According to DFT (LDA), TiReS2Te2 (P-6m2, no. 187) has a volume of 20 Å3/atom.
At the DFT-PBEsol level, HfW3Mo2N6 (P-3m1, no. 164) (external pressure of 8 GPa) shows a volume of 10 Å3/atom.
According to DFT-PBE, ZrTi3O8 (C222) (+0.8% biaxial strain in the (010) plane) has a strain energy of 1.254 meV per atom and an average in-plane normal stress (+ tensile, − compressive) of 2.004 GPa.
According to DFT (r2SCAN), HfZr2Nb2N5 (R3m, no. 160) (-1% [0001] uniaxial strain) has a mean transverse normal strain of 0.353 %.
At the PBEsol+D3 level, zincblende AlP (F-43m, no. 216) (-0.8% [110] uniaxial strain) shows a calculated VBM–CBM gap of 1.3 eV. Experiment gives unstrained AlP (F-43m) a band gap of 2.5 eV (0 K).
At the SevenNet-0 (machine-learned potential) level, TiTaAl4 (Imma) shows a volume of 16 Å3/atom.
At the DFT-PBE level, L10 PtFe (P4/mmm) (-4.5% biaxial strain in the (110) plane) (remark: not the ground state) shows a calculated VBM–CBM gap of 0.0 eV.
At the PBE+D3(BJ) level, SnO (Pmn2_1, no. 31) (+1% [001] uniaxial strain) shows a calculated VBM–CBM gap of 1.3 eV. Experiment gives unstrained SnO (P4/nmm) a band gap of 0.7 eV (indirect, approximate).
At the DFT-PBEsol level, KNaI2 (R-3m, no. 166) (+3% isotropic strain within the (0001) plane) shows a volume of 39 Å3/atom.
According to DFT-PBEsol, HfZrO4 (P-4m2, no. 115) (+1.2% [001] uniaxial strain) has a calculated VBM–CBM gap of 4.3 eV.
According to DFT-PBE, Pd2RuPtSi8 (Pmm2, no. 25) has a density ρ of 6.368 g/cc, a mean distance to the closest neighbouring atom of 2.461 Å, a lattice parameter along the a axis of 4.067 Å, a unit-cell parameter b of 5.753 Å, a c-axis lattice parameter of 8.176 Å and an average of the 8 shortest interatomic distances from the Pd site of 2.506 Å.
At the GLLB-SC level, GeSi3O8 (P-4, no. 81) (+1% isotropic strain within the (001) plane) shows a calculated VBM–CBM gap of 9.0 eV.
According to DFT (r2SCAN), TiZrO4 (Pc, no. 7) (remark: doubtful) has a hole conductivity effective mass (directional harmonic mean) of 2.843 m0.
At the DFT-PBE level, PdNi3Ge2Si2 (Pm) shows a volume of 14 Å3/atom.
At the DFT-PBE level, Li3Pb (Fm-3m) shows an average DOS within approximately ±0.2 eV of the Fermi level of 0.327 states/eV per atom, a ⟨vF⟩ of 8.297 10⁵ m/s, a Hill shear modulus of 16.87 GPa, an isotropic Young's modulus in the Voigt–Reuss–Hill (VRH) scheme of 41.52 GPa, an elastic constant C11 of 34.11 GPa and an elastic constant C12 of 21.52 GPa.
At the rigid-ion Morse (force field) level, cubic SrTiO3 (Pm-3m, no. 221) (-0.8% isotropic strain within the (001) plane) shows a strain energy of 1.271 meV per atom and an average in-plane normal stress (+ tensile, − compressive) of -2.135 GPa.
According to GLLB-SC, AlB3N4 (Imm2, no. 44) (remark: doubtful) has a hole conductivity effective mass (directional harmonic mean) of 1.309 m0.
At the MACE-MPA-0 (machine-learned potential) level, CdMnSe2 (R-3m, no. 166) (-0.75% [0001] uniaxial strain) shows a volume of 22 Å3/atom.
According to MACE-MPA-0 (machine-learned potential), CaPbTi2O6 (P4mm, no. 99) (-0.75% [110] uniaxial strain) has a strain energy of 0.263 meV per atom and a uniaxial normal stress (compression negative) of -0.821 GPa.
According to DFT-PBEsol, Mg3Zn2O5 (R-3m, no. 166) (+3% [0001] uniaxial strain) has a volume of 10 Å3/atom.
At the DFT-PBE level, CoFe (P-6m2, no. 187) (-1% isotropic strain within the (0001) plane) shows a magnetic moment of 2.0 μB per atom. Experimentally, unstrained CoFe (CsCl type (B2), Pm-3m) has a saturation moment per atom of 2.35 μB (atomically ordered).
According to DFT (LDA), TlIn2P3 (I-4m2, no. 119) (remark: without LO-TO splitting) has a highest optical phonon frequency at Γ of 322 cm-1.
At the DFT-PBE level, PbSiO3 (R32, no. 155) (at the lattice parameters of PbGeO3) shows a hole conductivity effective mass (directional harmonic mean) of 0.667 m0.
According to GFN1-xTB (tight binding), Sn5Si3 (P-43m, no. 215) has a frequency of the lowest Γ-point optical mode (negative values denote imaginary frequencies) of -25.19 cm-1.